Calculated properties

Q: What does r2SCAN give for a (10-1)-oriented surface of monoclinic PtY6S5 [C2/m]?
A: The vacuum work function is 2.73 eV.

Q: What does r2SCAN give for monoclinic Ga4Dy3Sm2 [P21/c]?
A: The London magnetic penetration depth of the defect-free crystal (r2SCAN plus any SOC correction) is 155 nm, the clean-limit coherence length (r2SCAN, with any SOC correction) is 193 nm, the λ⟨ω²⟩ (r2SCAN, with any SOC correction) is 74 meV² and the Allen-Dynes logarithmic average frequency ωln (r2SCAN, any SOC correction included) is 10.1 meV.

Q: What does r2SCAN+rVV10 give for monoclinic Ga2Ge2O7 [C2/c]?
A: The maximum acousto-optical figure of merit n⁶p²/(ρv³) for longitudinal sound waves is 1.66 10⁻¹⁵ s³/kg, the maximum Brillouin figure of merit n⁷p²/(ρv) is 48.6 10⁻⁹ m² s/kg, the pressure coefficient of the mean refractive index is 2.14 10⁻³ per GPa and the stress-optical constant C_max is 5.60 per TPa.

Task: estimate the Boltzmann equation in r2SCAN result for inverse trirutile WCr2O6 [P42/mnm] (remark: without scattering by spins).
Answer: ratio of maximum to minimum directional lattice thermal conductivity at 300 K from the Boltzmann transport equation with the r2SCAN functional 1.04, lowest directional κL at 300 K (r2SCAN, phonon BTE) 23.54 W/(m K) and r²SCAN-calculated mean κph at 300 K 23.8 W/(m K)

Q: What does r2SCAN+U give for Sc2VO4 [C2/m] (temperature: 300)?
A: The Γ_4ph/Γ_total of heat-carrying phonons at 300 K (r2SCAN+U, BTE) is 3.0 % and the phonon mean free path at 50% cumulative lattice thermal conductivity at 300 K (BTE, r2SCAN+U) is 43.3 nm.

Task: estimate the r2SCAN result for a (100)-oriented surface of monoclinic HfCd2O4 [C2/m].
Answer: ionization potential (IP) 6.01 eV

Task: estimate the DD-r2SCANH result for Ca3Si2O7 [Ima2].
Answer: bandgap difference (lowest direct − fundamental, DD-r2SCANH) 0.05 eV

Task: estimate the r2SCAN+rVV10 result for Mg4CdSe5 [R3m].
Answer: κL along the highest-κ direction at 300 K (r2SCAN, BTE) 10.40 W/(m K)

Task: estimate the Boltzmann equation in r2SCAN+rVV10 result for tetragonal Sn2HgMgP4 [I-4].
Answer: off-diagonal share of the lattice thermal conductivity at 300 K from r2SCAN Boltzmann transport 1.34 %, lattice thermal conductivity anisotropy κ_max/κ_min at 300 K (dispersion-corrected r2SCAN) 1.25, lattice thermal conductivity along the least conductive direction at 300 K (dispersion-corrected r2SCAN) 3.84 W/(m K), mode-averaged phonon linewidth normalized by frequency at 300 K in r2SCAN with van der Waals corrections 0.9 % and mean κ_lat at T = 300 K obtained by solving the phonon Boltzmann equation with r2SCAN force constants 4.48 W/(m K)

Q: What does Slack's formula on r2SCAN's elastic constants give for hexagonal In2Se2S [P61]?
A: The κ_lat at 300 K from Slack's equation is 0.62 W/(m K).

Q: What does r2SCAN give for a (02-21)-oriented surface of trigonal CoFe4V [P3m1]?
A: The surface energy is 2.81 J/m^2.

Task: estimate the r2SCAN+U+rVV10 result for La2MgNiO6 [R-3].
Answer: mass density 6.72 g/cm^3 and energy above the lowest-energy combination of other phases -18 meV atom⁻¹

Q: What does G₀W₀@PBEsol give for tetragonal Fe3S [I-4]?
A: The PBEsol+G0W0 quasiparticle lifetime of electrons 2 eV above the Fermi level is 2.2 fs, the electron inelastic mean free path at 2 eV (G0W0 on top of PBEsol) is 0.3 nm, the electron inelastic mean free path at 5 eV (G0W0 on top of PBEsol) is 0.4 nm, the τh at 2 eV (G₀W₀, PBEsol starting point) is 2.7 fs, the PBEsol+G₀W₀ inelastic mean free path (IMFP) of 2 eV holes is 0.2 nm and the λ_maj/λ_min for 2 eV electrons (G0W0/PBEsol) is 12.5.

Q: What does r2SCAN+rVV10 give for triclinic rhenium ditelluride [P-1]?
A: The κL along the highest-κ direction at 300 K (r2SCAN, BTE) is 23.44 W/(m K).

Q: What does r2SCAN+D4 give for a (01-13)-oriented surface of trigonal Cu2SiSe3 [P31] (remark: may be polar)?
A: The surface energy is 0.55 J/m^2.

Q: What does r2SCAN give for monoclinic ZrSc3N3 [C2/m]?
A: The bulk modulus B0 is 167 GPa.